Crystal  Space group  System  observed  Method  Remark  Result
LaYAl2O6  P4/mmm  -  -  LDA  doubtful  direction-averaged hole mass mh (harmonic mean) 0.841 mₑ
ZrSi2O6  C222  -  -  PW91  doubtful  direction-averaged hole mass mh (harmonic mean) 1.918 mₑ
CuTaS3  Pnma  -2.25% uniaxial strain along [001], other dimensions held  -  GLLB-SC  doubtful  direction-averaged hole mass mh (harmonic mean) 0.755 mₑ
AlBi2FeO6  R3  on the lattice of ScBi2FeO6  -  PBE  doubtful  direction-averaged hole mass mh (harmonic mean) 2.565 mₑ
cubic Pb2ScTaO6  Fm-3m  -  -  optB88-vdW  doubtful  direction-averaged hole mass mh (harmonic mean) 1.670 mₑ
zinc-blende Si0.5Ge0.5  -  -  -  GFN1-xTB (tight binding)  -  direction-averaged hole mass mh (harmonic mean) 0.209 mₑ
PbCdSeTe  Pmm2  -  -  PBE  -  direction-averaged hole mass mh (harmonic mean) 0.566 mₑ
SbSI  Pnma  +1.5% shear strain between [010] and [100]  -  r2SCAN+rVV10  -  direction-averaged hole mass mh (harmonic mean) 0.534 mₑ
27R-SiC  -  -2.4% biaxial strain in the (0001) plane  unstrained SiC (alpha, wurtzite, P63mc): hole mass 1 m_e (300 K)  GFN1-xTB (tight binding)  -  direction-averaged hole mass mh (harmonic mean) 1.098 mₑ
KRbPb2O3  R-3m  -  -  LDA  -  direction-averaged hole mass mh (harmonic mean) 0.255 mₑ
Sr2ZrTiO6  P4/mmm  at 10 GPa  -  LDA  -  direction-averaged hole mass mh (harmonic mean) 1.189 mₑ
Ba2ZrTiO6  Amm2  +2.25% shear strain between [010] and [100]  -  PBE+U  doubtful  direction-averaged hole mass mh (harmonic mean) 1.206 mₑ
InGa2AlO6  Cm  -3% uniaxial strain along [100]  -  PBE  doubtful  direction-averaged hole mass mh (harmonic mean) 2.843 mₑ
Ga3AlO6  Cm  +0.75% uniaxial strain along [001]  -  PBE  -  direction-averaged hole mass mh (harmonic mean) 3.617 mₑ; total energy per atom referenced to zero strain 0.382 meV per atom; uniaxial stress (+ tensile, − compressive) 1.693 GPa
SrHfO2  R3m  -  -  PBE  doubtful  direction-averaged hole mass mh (harmonic mean) 1.590 mₑ
Pb2ZrTiO6  Pmm2  -0.5% biaxial strain in the (001) plane  -  r2SCAN  doubtful  direction-averaged hole mass mh (harmonic mean) 0.552 mₑ
GaAlO3  R3  +2% biaxial strain in the (0001) plane  -  PBEsol  -  direction-averaged hole mass mh (harmonic mean) 1.606 mₑ; total energy per atom referenced to zero strain 11.06 meV per atom; average in-plane normal stress (+ tensile, − compressive) 9.294 GPa
LiBiO3  R-3  on the lattice of LiNbO3  -  PBEsol  doubtful  direction-averaged hole mass mh (harmonic mean) 2.302 mₑ
MgCdZn2Si2O8  C2  -1.5% biaxial strain in the (010) plane, other dimensions held  -  r2SCAN  doubtful  direction-averaged hole mass mh (harmonic mean) 2.615 mₑ
NaMn2InTe4  I-42m  +4.5% uniaxial strain along [110], other dimensions held  -  r2SCAN  doubtful  direction-averaged hole mass mh (harmonic mean) 3.871 mₑ
GeSb2Te4  -  two-dimensional crystal  -  PBEsol  -  direction-averaged hole mass mh (harmonic mean) 0.218 mₑ
AsSbI6  R3  -  -  vdW-DF-cx  -  direction-averaged hole mass mh (harmonic mean) 0.861 mₑ
TlO4I  F-43m  -  -  PBEsol  doubtful  direction-averaged hole mass mh (harmonic mean) 2.885 mₑ
CsGaTe2  C2/c  -  -  PBE+D3(BJ)  -  direction-averaged hole mass mh (harmonic mean) 0.722 mₑ